Calculated properties

AuF6Rb [R-3] was studied in PET-MAD-S 1.6+D3(BJ) (machine-learned potential), where its average volume per atom equals 15 Å^3/atom.

CP3Ta8 [P422] was studied in GAM, where its average volume per atom equals 14 Å^3/atom.

MoZn5 [P-62m] was studied in HISS, where its average volume per atom equals 14 Å^3/atom.

Within DFT-PBEsol, Mo5TaW3 [Imm2] is found to have an average volume per atom of 16 Å^3/atom.

HfP4Zr3 [P-6m2] was studied in DFT (r2SCAN), where its average volume per atom equals 18 Å^3/atom.

Within r2SCAN+SOC, N4TiVZr [Cmc2_1] is found to have an average volume per atom of 10 Å^3/atom.

Cd3Mg3Se2Te4 [Cm] was studied in SevenNet-l3i5 (machine-learned potential), where its average volume per atom equals 33 Å^3/atom.

Within DFT (r2SCAN), C2CaMgN4 [R-3m] is found to have an average volume per atom of 13 Å^3/atom.